{"formula": "the reaction NiCp(NO)* → Ni(Cp)* + NO* on Ni-terminated δ-Ni2Si(100) (axes b < a < c) precovered with 22.9 Ni per nm²", "case": "1.05 nm² cell", "xc": "harmonic transition-state theory on rev-vdW-DF2", "remark": "this method missed its lab check on clean surfaces' barriers; the barrier may be too high, as the path starts above the reactants' lowest state; the program warned about an electronic state; only an estimate, as no saddle converged; may be too fast, as any rise to the separated fragments isn't counted", "decadic logarithm of the forward rate coefficient in s⁻¹ at 200 °C": 9.2, "decadic logarithm of the forward rate coefficient in s⁻¹ at 300 °C": 9.9, "decadic logarithm of the forward rate coefficient in s⁻¹ at 400 °C": 10.4, "log₁₀ of the surface reaction probability per collision from the gas phase at 300 °C": 0.0}
{"formula": "corundum (Al₂O₃)", "case": "Zn–Zr defect pair (Zn_Al–Zr_Al), charge -1, spin 1/2, about C1 symmetry, nucleus: Al with 6 O at 1.81 to 2.00 Å, 3.29 Å from the atom with the most spin", "xc": "PBEsol on HSE06 geometries", "remark": "the isotropic part lacks core polarization", "²⁷Al Fermi contact coupling A_iso [MHz]": 16.2, "²⁷Al anisotropic hyperfine constant b (A∥ = a + 2b) [MHz]": 0.77}
{"formula": "rutile TiO2 with 2 Al for Ti and 1 Mo for Ti in 16 formula units", "case": "lowest arrangement found, stress-free, space group Fmm2, the ideal rutile cell's axes a ≤ b, single domain at 0 K and fixed strain", "xc": "DFT (LDA)", "remark": "the same calculation in r2SCAN+rVV10 missed its lab check; functionals disagree on whether it's polar; undoped rutile TiO2 comes out much too soft", "mean zero-frequency dielectric permittivity ε(0)": 173, "static relative permittivity along the a axis": 168, "b-axis static k value": 168, "c-axis static dielectric constant": 184}
{"formula": "Hf diffusion in bulk fcc Cu", "xc": "DFT-r2SCAN", "remark": "this method missed its lab check", "substitutional Hf energy relative to the most stable Hf site there [eV]": 0.00, "energy of substitutional Hf paired with an Cu-site vacancy, relative to the lowest-energy Hf state there [eV]": 0.95}
{"formula": "sphalerite (ZnS)", "case": "C atom occupying a Zn lattice site (C_Zn)", "xc": "DFT-HSE06", "highest stable charge q [e]": 2}
{"formula": "ordered Hf₀.₅Zr₀.₅O₂", "sg": "Pc, No. 7", "case": "Sc–Ti defect pair (Sc_Hf–Ti_Hf), polar orthorhombic phase, Hf and Zr in alternate (001) planes, charge 0, spin 1/2, about C1 symmetry, nucleus: Ti with 7 O at 1.86 to 2.34 Å, part of the defect, 2.16 Å from the atom with the most spin", "xc": "DFT-HSE06", "remark": "transition-metal guests' couplings missed their lab check; a lower, rearranged state exists; much of the isotropic part may be the PAW potential's error; the orbital term is left out, and may be large", "⁴⁷Ti isotropic hyperfine coupling constant [MHz]": 2.75}
{"formula": "α-cristobalite SiO₂(101) surface with 4.9 single silanol groups/nm²", "case": "reaction O-Zr(NEtMe)(OH)2* + H2O → O-Zr(OH)3* + HNEtMe (co-reactant's ligand exchange; following O-H* + Zr(NEtMe)4 → O-Zr(NEtMe)3* + HNEtMe and then O-Zr(NEtMe)3* + H2O → O-Zr(NEtMe)2(OH)* + HNEtMe and then O-Zr(NEtMe)2(OH)* + H2O → O-Zr(NEtMe)(OH)2* + HNEtMe; the grafted Zr is bonded to one O and one OH of the surface), 1.63 nm² surface cell", "xc": "r2SCAN+rVV10", "d(Zr–O) of the new bond in the product [angstrom]": 1.92}
{"formula": "non-crystalline Ga-Zn oxide of metal composition Ga:Zn = 5:1", "case": "O atom (bonded to 4 Ga; to 3 Ga without the defect; 2.91 Å from the defect) at an O vacancy (charge 0; the missing O was bonded to 3 Ga; nearest metals Ga at 1.5 Å, Ga at 1.6 Å, Ga at 2.3 Å, Ga at 3.4 Å and Ga at 3.4 Å)", "xc": "DFT-r2SCAN", "remark": "such values missed their lab check; a learned potential made the glass", "¹⁷O quadrupolar coupling constant C_Q [MHz]": 3.21, "quadrupolar asymmetry": 0.39}
{"formula": "isolated Au adatom on strained Al(111) (in-plane ε_xx = ε_yy = −1.5%)", "xc": "transition-state theory on r2SCAN+rVV10", "remark": "not checked against measurements; the prefactor is assumed, and may be tenfold off", "per-path rate constant for adatom exchange with a surface atom at 25 °C [s⁻¹]": 3.1, "per-path rate constant for adatom exchange with a surface atom at 100 °C [s⁻¹]": 680, "per-path rate constant for adatom exchange with a surface atom at 250 °C [s⁻¹]": 320000, "per-path rate constant for adatom exchange with a surface atom at 400 °C [s⁻¹]": 9.5e+06}
{"formula": "ordered ZnSe₀.₂₅S₀.₇₅", "sg": "P4̄3m, No. 215", "case": "W atom occupying a Zn lattice site (W_Zn), chemically ordered alloy", "xc": "DFT-HSE06", "emission bandwidth at 300 K for electron capture by a center of charge +2 [eV]": 0.38}
{"formula": "the reaction SiHCl3* → SiCl3* + H* on Co/Si-terminated CoSi(100) precovered with 1.9 (EtCp) per nm²", "case": "1.56 nm² cell", "xc": "optB88-vdW//rev-vdW-DF2", "remark": "the same calculation in rev-vdW-DF2 missed its lab check on clean surfaces' barriers; any barrier to entering the layer is left out", "transition-state energy referenced to the vapour-phase reactant [eV]": -0.20}
{"formula": "amorphous Ta₂O₅ surface at a coverage of 4.7 OH per nm²", "case": "surface Ta atom (bonded to 5 O, and to O of the adsorbate; 1.9 Å below the adsorbate-free surface's top heavy atom) beside intact adsorbed MoO2Cl2, adsorption density 0.79 nm⁻²", "xc": "r2SCAN on r2SCAN+rVV10 geometries", "remark": "one small patch, and a learned potential made the glass; the surface is metastable, as it has a lower form", "ground-state Bader charge of Ta [e]": 2.94, "Ta Bader charge (core-hole state, incl. hole charge) [e]": 2.83}
{"formula": "W", "sg": "Im3̄m, No. 229", "case": "ordered alloy with Au on 1 of 16 W sites, W₁₅Au (Pm-3m), neutral cell, [100] uniaxial tension with lateral and shear stresses relaxed", "xc": "DFT-r2SCAN", "volume change at 15% tensile strain [%]": 3.6, "volume change at 16.3% tensile strain [%]": 3.7, "volume change at 17.5% tensile strain [%]": 3.8, "volume change at 18.1% tensile strain [%]": 3.7, "volume change at 18.8% tensile strain [%]": 3.5, "volume change at 20% tensile strain [%]": 3.1}
{"formula": "BiSbTe₃", "sg": "P2/m, No. 10", "case": "Ni atom occupying a Bi lattice site (Ni_Bi), chemically ordered alloy", "xc": "DFT-HSE06", "remark": "an unsure finite-size correction; spin-orbit coupling matters here, and is left out; less sure for a partly filled d or f shell; a charge may not be stable; this method missed its lab check", "(1−/2−) charge transition level above the VBM [eV]": 0.57, "(1−/2−) charge transition level below the CBM [eV]": 0.06}
{"formula": "YAG (Al₅Y₃O₁₂)", "case": "K atom occupying an Y lattice site (K_Y)", "xc": "r2SCAN with HSE06 band edges", "remark": "a further charge may be stable", "highest stable charge q [e]": 0.00, "lower end of the stable charge-state range [e]": -2}
{"formula": "polar orthorhombic (Pca21) Hf0.5Zr0.5O2 with Si on 6.25% of the cation sites and uncompensated vacancies on 1.56% of the O sites", "case": "stress-free, one quasi-random Hf15Zr15Si2O63 cell, uniform polarization reversal through the tetragonal structure", "xc": "DFT (LDA)", "remark": "not checked against measurements; the tetragonal structure is distorted", "polarization switching barrier [meV per formula unit]": 47.1, "total energy change on polarization reversal with the dopant configuration frozen [meV per formula unit]": 35.1, "c-axis spontaneous polarization, half the polarization change on switching [μC cm⁻²]": 47.2}